Task: estimate the r2SCAN result for LaGeSi (I-4m2).
Answer: reflectance (450 nm) 49 %, reflectance (550 nm) 55 %, reflectance (633 nm) 62 % and reflectance (650 nm) 62 %

Q: What does r2SCAN give for orthorhombic LaSi3 (Cmcm)?
A: The reflectance (450 nm) is 52 %, the reflectance (550 nm) is 57 %, the reflectance (633 nm) is 57 % and the reflectance (650 nm) is 58 %.

Q: What does r2SCAN give for cubic scandium(III) hydride?
A: The reflectance (450 nm) is 49 %, the reflectance (550 nm) is 50 %, the reflectance (633 nm) is 51 % and the reflectance (650 nm) is 52 %.

Task: estimate the r2SCAN result for tetragonal GaRu5Ta2B2 (P4/mbm).
Answer: reflectance (450 nm) 51 %, reflectance (550 nm) 52 %, reflectance (633 nm) 51 % and reflectance (650 nm) 51 %

Task: estimate the r2SCAN result for SrNi2Zn (R-3m).
Answer: reflectance (450 nm) 54 %, reflectance (550 nm) 52 %, reflectance (633 nm) 50 % and reflectance (650 nm) 51 %

Task: estimate the r2SCAN result for orthorhombic Au3CuCa4 (Pmm2).
Answer: reflectance (450 nm) 46 %, reflectance (550 nm) 51 %, reflectance (633 nm) 53 % and reflectance (650 nm) 55 %

Task: estimate the r2SCAN result for tetragonal Ir2NbZrSr (I-4m2).
Answer: reflectance (450 nm) 43 %, reflectance (550 nm) 40 %, reflectance (633 nm) 42 % and reflectance (650 nm) 42 %

Q: What does r2SCAN give for rhombohedral Al8TaHf3 (R3m)?
A: The reflectance (450 nm) is 58 %, the reflectance (550 nm) is 58 %, the reflectance (633 nm) is 57 % and the reflectance (650 nm) is 57 %.